DFT results

HSE06 with spin-orbit coupling where it matters, averaged at 300 K, over all directions gives CdGaAsS (Pmm2) (carriers: holes) an average hole effective mass (HSE06) of 0.27 m₀.
the Boltzmann equation for a metal (r2SCAN, scaled by Ziman's formula, with PBEsol's spin-orbit correction) predicts that Ti3W4C7 (R-3m) (spin-orbit: if heavy) has an electrical resistivity due to phonon scattering at 77 K in the Ziman approximation, using r2SCAN with any correction for spin-orbit interaction of 2.39 μΩ cm.